Computed values

a-In–Ga–Zn–O with cation ratio In:Ga:Zn = 5:1:6, O atom (bonded to 3 In; 3.77 Å from the defect) at interstitial H (charge +1; as a hydroxyl; nearest metals Ga at 2.4 Å, In at 2.6 Å, Zn at 2.9 Å, In at 3.1 Å and In at 3.2 Å) by LAK on r²SCAN geometries (remark: such values missed their lab check; a learned potential made the glass) => oxygen-17 quadrupolar coupling C_Q 4.87 MHz